{"compound": "α-quartz SiO2", "space_group": "P3221", "system": "Ga substituting for Si, 1 in 9", "method": "r2SCAN", "total spin moment per cell [Bohr magnetons]": 1, "largest on-site spin moment [Bohr magnetons]": 0.193}
{"compound": "AlBN2", "space_group": "Pmc21", "system": "neutral N vacancy (next to 2 Al and 2 B), 64-atom cell", "method": "PBEsol", "total spin moment per cell [Bohr magnetons]": 1, "largest on-site spin moment [Bohr magnetons]": 0.057}
{"compound": "InS", "space_group": "P63/mmc", "system": "Pb substituting for In, 1 in 16", "method": "PBE+D3(BJ)", "remark": "doubtful: the moment doesn't fit the electron count, so bands are partly filled on this k-mesh", "total spin moment per cell [Bohr magnetons]": 0.556, "largest on-site spin moment [Bohr magnetons]": 0.059}
{"compound": "Li4H8O4Br3Cl", "space_group": "No. 6", "system": "Ni on the Li site (Ni_Li) (site 3 of 3), 25% Ni substitution", "method": "PBE+U", "total spin moment per cell [Bohr magnetons]": 1, "largest on-site spin moment [Bohr magnetons]": 0.950}
{"compound": "LiBiO3", "space_group": "No. 167", "system": "N on the O site (N_O), 16.7% N substitution", "method": "LAK", "total spin moment per cell [Bohr magnetons]": 1, "largest on-site spin moment [Bohr magnetons]": 0.752}
{"compound": "RuCo3GeSi3", "space_group": "No. 146", "system": "Pd on the Ru site (Pd_Ru), 1 of 4 replaced", "method": "PBE", "total spin moment per cell [Bohr magnetons]": 1.602, "largest on-site spin moment [Bohr magnetons]": 0.278}
{"compound": "W2S2SeTe", "space_group": "No. 156", "system": "neutral missing W atom (v_W) (next to 3 S and 3 Se), supercell of 24 atoms", "method": "revTPSS", "remark": "doubtful", "total spin moment per cell [Bohr magnetons]": 0.437, "largest on-site spin moment [Bohr magnetons]": 0.039}
{"compound": "Al4SbPAs2", "space_group": "No. 6", "system": "neutral missing P atom (v_P), supercell of 32 atoms", "method": "PBE", "remark": "doubtful: the moment doesn't fit the electron count, so bands are partly filled on this k-mesh", "total spin moment per cell [Bohr magnetons]": 0.849, "largest on-site spin moment [Bohr magnetons]": 0.055}
{"compound": "alpha-Si3N4", "space_group": "No. 159", "system": "Al on the Si site (Al_Si) (site 1 of 2), 1 of 12 replaced", "method": "PBEsol", "remark": "doubtful", "total spin moment per cell [Bohr magnetons]": 0.483, "largest on-site spin moment [Bohr magnetons]": 0.090}
{"compound": "GeSiO4", "space_group": "No. 65", "system": "Ta on the Ge site (Ta_Ge), 1 of 4 replaced", "method": "r2SCAN", "total spin moment per cell [Bohr magnetons]": 1, "largest on-site spin moment [Bohr magnetons]": 0.722}
{"compound": "perovskite KTaO3", "system": "neutral missing Ta atom (v_Ta), supercell of 35 atoms", "method": "PBEsol", "total spin moment per cell [Bohr magnetons]": 4.999, "largest on-site spin moment [Bohr magnetons]": 0.400}
{"compound": "BaSrTi2O6", "space_group": "Amm2", "system": "N substituting for O (site 2 of 4), 16.7% N", "method": "r2SCAN", "total spin moment per cell [Bohr magnetons]": 1, "largest on-site spin moment [Bohr magnetons]": 0.643}
{"compound": "AlGa3N4", "space_group": "P3m1", "system": "neutral N vacancy (site 3 of 4), 32-atom cell", "method": "PBEsol", "remark": "doubtful", "total spin moment per cell [Bohr magnetons]": 0.188, "largest on-site spin moment [Bohr magnetons]": 0.009}
{"compound": "In4AlGaN6", "space_group": "No. 8", "system": "neutral interstitial N (N_i), supercell of 36 atoms", "method": "PBE", "total spin moment per cell [Bohr magnetons]": 1.074, "largest on-site spin moment [Bohr magnetons]": 0.247}
{"compound": "SnC", "space_group": "P63mc", "system": "Fe substituting for Sn (site 2 of 2), 1 in 16", "method": "r2SCAN", "remark": "doubtful", "total spin moment per cell [Bohr magnetons]": 4}
{"compound": "rutile MgF2", "space_group": "P42/mnm", "system": "Sb substituting for Mg, under +1.5% of biaxial strain in the (001) plane, 1 in 8", "method": "PBE", "total spin moment per cell [Bohr magnetons]": 1, "largest on-site spin moment [Bohr magnetons]": 0.361}
{"compound": "Ga2AlP3", "space_group": "P3m1", "system": "Pb substituting for Ga (site 3 of 4), 1 in 12", "method": "HSEsol", "remark": "doubtful", "total spin moment per cell [Bohr magnetons]": 1}
{"compound": "GaSe", "space_group": "No. 187", "system": "Si on the Ga site (Si_Ga) (site 2 of 2), 1 of 16 replaced", "method": "LDA", "remark": "doubtful", "total spin moment per cell [Bohr magnetons]": 0.000, "largest on-site spin moment [Bohr magnetons]": 0.000}
{"compound": "SiC3", "space_group": "No. 160", "system": "neutral missing C atom (v_C) (next to 4 C), biaxially strained by -0.75% in the (0001) plane ({111} in cubic notation), cell of 28 atoms", "method": "PBE+D3", "total spin moment per cell [Bohr magnetons]": 2, "largest on-site spin moment [Bohr magnetons]": 0.497}
{"compound": "CrBO3", "space_group": "R-3c", "system": "P substituting for O, 1 in 24", "method": "PBEsol", "total spin moment per cell [Bohr magnetons]": 23, "largest on-site spin moment [Bohr magnetons]": 2.387}
{"compound": "NaO", "space_group": "P-62m", "system": "neutral Na vacancy (site 2 of 2), 36-atom cell", "method": "r2SCAN", "total spin moment per cell [Bohr magnetons]": 1, "largest on-site spin moment [Bohr magnetons]": 0.126}
{"compound": "brucite H2MgO2", "space_group": "No. 164", "system": "neutral missing H atom (v_H), supercell of 45 atoms", "method": "vdW-DF", "total spin moment per cell [Bohr magnetons]": 1, "largest on-site spin moment [Bohr magnetons]": 0.776}
{"compound": "GeSi11", "space_group": "Cm", "system": "neutral Si vacancy (site 9 of 11), 36-atom cell", "method": "PBE", "remark": "doubtful", "total spin moment per cell [Bohr magnetons]": 0.333, "largest on-site spin moment [Bohr magnetons]": 0.070}
{"compound": "HfSiC2", "space_group": "P3m1", "system": "N substituting for C (next to 4 Si), 25% N", "method": "PBEsol", "remark": "doubtful", "total spin moment per cell [Bohr magnetons]": 0.494, "largest on-site spin moment [Bohr magnetons]": 0.157}